* monoclinic ordered Ge0.3125Si0.6875 (space group Cm), V_Ge (q = 0) center (site 2 of 5), 32-atom supercell, Ge-rich conditions: AM05 (remark: doubtful: it includes the strain energy of another functional's geometry) defect formation energy 3.27 eV
* triclinic AlGa6Sb7 (space group P1), Cd_Ga center (site 5 of 6), 1 in every 12 substituted: DFT-LDA (remark: doubtful: it includes the strain energy of another functional's geometry) energy of substitution 0.59 eV
* triclinic Al2In6N5P3 (space group P1), Co_Al center (next to 1 N), 1 in every 4 substituted: hybrid DFT (HSE06) (remark: doubtful: it includes the strain energy of another functional's geometry) energy of substitution 2.53 eV
* trigonal Zr2O (space group P-31m): DFT (r2SCAN) near-Fermi-level density of states (DOS, window half-width ≈ 0.4 eV) 0.434 states/eV per atom
* rhombohedral Nb2Ta2Hf (space group R-3m), Ta_Hf (q = 0) center, supercell of 35 atoms: r2SCAN+SOC near-Fermi-level density of states (DOS, window half-width ≈ 0.4 eV) 1.297 states/eV per atom
* tetragonal iridium oxide (space group P4_2/mnm): vdW-DF2 near-Fermi-level density of states (DOS, window half-width ≈ 0.4 eV) 0.480 states/eV per atom
* tetragonal Pd2ScLa (space group P4/mmm): DFT (PBEsol) near-Fermi-level density of states (DOS, window half-width ≈ 0.4 eV) 0.861 states/eV per atom
* monoclinic Cd3Mg3SSe5 (space group Cm): M08-HX theoretical band gap 4.87 eV
* orthorhombic CrCoMgS4 (space group Imma), Bi_S center (next to 2 Co, 1 Cr and 1 Mg), 1 in every 16 substituted: DFT (r2SCAN) total spin magnetic moment of the cell 13 μB, maximum local spin moment 2.999 μB
* tetragonal Al2Ru3W (1 1 0) surface (space group P4/mmm), 8.5 Å thin film: r2SCAN+SOC workfunction 4.89 eV
* D019 Ir3W, Mn_W center, 25% Mn doping: DFT-LDA near-Fermi-level density of states (DOS, window half-width ≈ 0.4 eV) 0.672 states/eV per atom, spin polarization P close to the Fermi level 24.57 %, total spin magnetic moment of the cell 2.574 μB, maximum local spin moment 2.419 μB
* HfPdSb (space group Pnma): r2SCAN+SOC near-Fermi-level density of states (DOS, window half-width ≈ 0.4 eV) 0.393 states/eV per atom
* 2H delafossite copper aluminum oxide: PBEsol+DMFT highest long-lived on-site d-electron moment in the paramagnetic (PM) phase 0.005 μB, highest instantaneous on-site magnetic moment of the d electrons 0.365 μB
* HgZn3S3Te (space group P3m1): Stillinger-Weber (force field) C44 26.08 GPa, Voigt-Reuss-Hill Poisson ratio ν_VRH 0.343, longitudinal sound velocity vl (polycrystalline) 5.047 km s⁻¹, isotropic aggregate VS 2.467 km s⁻¹, Debye temperature ΘD from the average sound velocity 288.6 K
* orthorhombic CoHf3Ge2 (1 0 0) surface (space group Pnma), 10.5 Å thin film: DFT (r2SCAN) near-Fermi-level density of states (DOS, window half-width ≈ 0.2 eV) 0.633 states/eV per atom
* Fe5Al4Si (space group P4/mmm), (101) surface, 5.5 Å film: DFT (r2SCAN) near-Fermi-level density of states (DOS, window half-width ≈ 0.2 eV) 0.528 states/eV per atom, spin polarization P close to the Fermi level -31.78 %, maximum local spin moment 2.931 μB